First-principles data

1. wurtzite ZnO (P63mc), Na on Zn's site next to a vacancy of O, charge -1: r²SCAN (remark: such values missed their lab check, which had only other elements) Zn 2p ΔBE (initial state, defective minus perfect crystal, 3-atom average at 2.3 Å from the defect center) 0.57 eV, Zn 2p ΔBE (initial state, defective minus perfect crystal, 2-atom average at 3.4 Å from the defect center) -0.46 eV, Zn 2p ΔBE (initial state, defective minus perfect crystal, 2-atom average at 4.1 Å from the defect center) -0.48 eV
2. electron-induced heterolytic cleavage ZrCl4(NH3) → ZrCl3(NH3)⁺ + Cl⁻ in the gas phase: B2GP-PLYP-D3(BJ)//ωB97X-D3(BJ) (remark: not checked against measurements) thermodynamic threshold (T = 0 K) 7.48 eV
3. monoclinic HfO2 (P21/c), As on O's site, on the O site with 3 Hf neighbours at a mean 2.08 Å, net spin 0 μB at charge +3 and 1 μB at charge +2, in a metastable form at charge +3: DD-r2SCAN (remark: it has rearranged away from the named sites; one charge is never the lowest (negative U); the host also self-traps holes; such values missed their lab check) vertical emission energy for radiative capture of a hole by the defect in charge state +2 1.46 eV, E_abs for hole photoemission to the valence band from q = +3 (vertical) 4.88 eV
4. 0.25 ML O(hcp)/Ru(0001)-(2×2), I atom (bonded to Ti, and to Ru of the surface) of intact adsorbed TiI4, 0.99 nm⁻² coverage: PBEsol ΔSCF on r2SCAN+rVV10 geometries (remark: its lab check passed, but had no case like this; partly dissociated, with a bond stretched by over 18%; at best metastable, as a reacted form is lower; a bond of the surface opens) BE(I 3d5/2) relative to the Fermi edge with single-line experimental calibration 619.42 eV
5. a-SiO2 with a surface OH coverage of 4.1 per nm², MoCl5 adsorbed on a full inhibitor layer of HCOOH (bound by HCOOH + OH* → CHO2* + H2O; 4.1 per nm²), less one molecule per cell,, 1.45 nm² surface unit cell: HSE06-D3(BJ)//r2SCAN+rVV10 (remark: not checked against measurements; one patch of a glass that a learned potential made; the slab has a lower form) molecular adsorption energy (negative if bound) -1.01 eV
6. O vacancy near an interface of the Hf0.5Zr0.5O2/SiO2/Si(001) stack, 0.1 Å into the amorphous SiO2 from interface 2, the first interface of SiO2 with Hf0.5Zr0.5O2, total charge 0, reaction: the O vacancy + H2 → 2 H on its cations: r2SCAN+rVV10 + transition-state theory with a kT/h prefactor (remark: one path at one site in one model; not checked against measurements) log10 of the forward rate constant (s⁻¹) from the ZPE-corrected barrier at 125 °C 9.5, log10 of the forward rate constant (s⁻¹) from the ZPE-corrected barrier at 400 °C 11.1, log10 of the reverse-reaction rate per second with zero-point vibrational energy correction, 125 °C -17.9, log10 of the reverse-reaction rate per second with zero-point vibrational energy correction, 400 °C -5.1
7. elemental silicon, point defect Fe(i), charge +1, spin 3/2, about C3v symmetry, nucleus: Si with 4 Si at 2.36 to 2.42 Å and 1 Fe at 2.70 Å, 2.7 Å from the atom with the most spin, mean of 3 alike: PBEsol on HSE06 geometries (remark: the isotropic part lacks core polarization) A_iso(²⁹Si) -3.82 MHz, anisotropic ²⁹Si hyperfine constant b (A∥ = a + 2b) -0.87 MHz
8. InGaZnO4 quenched into the amorphous state at 270 K ps⁻¹, O atom (bonded to 2 Ga and 1 Zn; 3.55 Å from the defect) at an O vacancy holding two H (charge 0; as two H on metals; the missing O was bonded to 2 In and 2 Zn; nearest metals Zn at 1.8 Å, Zn at 2.0 Å, In at 2.2 Å, Ga at 3.4 Å and Ga at 3.5 Å): r²SCAN (remark: not checked against measurements; a learned potential made the glass; includes a lasting rearrangement of the glass; with the core hole its sign may differ) O 1s XPS binding energy shift (initial-state approximation) referenced to the mean of all O sites in the defect-free film -0.15 eV, initial-state ΔBE(O 1s) vs. the same atom without the defect -0.27 eV
9. Al solute at a Σ27 [1-10](115) symmetric tilt GB in FCC Cu, solute coverage of one atom per 1.00 nm²: r²SCAN (remark: not checked against measurements) solute energy at the most stable free-surface site on either side of the fracture, relative to substitutional solution in bulk Cu (negative = segregates) -0.18 eV
10. AlF_ads on rhodium (111): detailed balance with unit sticking on rev-vdW-DF2 (remark: this method missed its lab check on binding energies) common logarithm of the desorption rate coefficient k_des in s⁻¹ at 200 °C -17.2, common logarithm of the desorption rate coefficient k_des in s⁻¹ at 300 °C -11.5, common logarithm of the desorption rate coefficient k_des in s⁻¹ at 400 °C -7.5
11. moly disilicide (I4/mmm, #139), atomic site-swapping disorder, direction-averaged, atomic motion neglected, long-range order 0.90, ordered limit 1, random limit 0: r2SCAN + Kubo-Greenwood on PBEsol geometries (remark: not checked against measurements; the true value may be far higher, owing to localization; the host has few or slow carriers, so it may be off severalfold; run without spin, though such a defect may be magnetic) residual (zero-temperature) resistivity 475 uOhm cm
12. gas-phase electron-impact dissociative ionization SnFBr2 + e⁻ → Br⁺ + SnFBr + 2e⁻: r2SCAN-D4//ωB97X-D3(BJ) (remark: not checked against measurements) thermodynamic threshold (T = 0 K) 13.32 eV
13. MoOCl2_ads on molybdenum (110): rev-vdW-DF2 (remark: this method missed its lab check; some starts fell apart, so it may be short-lived) ΔE_ads (negative for stable adsorption) -5.08 eV, formation energy ΔEf with respect to solid molybdenum and gaseous HCl, H2O and H2 -4.00 eV
14. 4H-carborundum, F(C)–Vac(Si) pair, 4H polytype, charge +2, spin 3/2, on the hexagonal site of Si and the quasi-cubic site of C, about Cs symmetry, nucleus: Si with 4 C at 1.85 to 1.90 Å, 1.85 Å from the atom with the most spin, mean of 2 alike, the higher in isotropic coupling's size of 2 such: HSE (remark: a state with opposed spins is lower; not HSE06's ground state; the isotropic part lacks core polarization) A_iso(²⁹Si) 11.1 MHz, anisotropic ²⁹Si hyperfine constant b (A∥ = a + 2b) -0.14 MHz
15. (0001) face of beta-Si3N4 carrying 6.0 NH2 sites and 6.0 NH sites per nm², band of the N-H stretch of weakly hydrogen-bonded NH bonded to two Si (3 modes per cell) at the reacting site before the step N-H* + Hf(OMe)4 → N-Hf(OMe)3* + MeOH, 1.5 nm² supercell: GGA-PBEsol (remark: such values missed their lab check in r2SCAN+rVV10) intensity-weighted centroid of the harmonic frequencies 3162 cm-1
16. isolated neutral Cl–Cu diatomic system, ΔE = E_pair − ΣE_atom, lowest electronic state identified: scalar-relativistic LDA (remark: not checked against measurements) potential energy of interaction with the atoms 1.8 Å apart -4.050 eV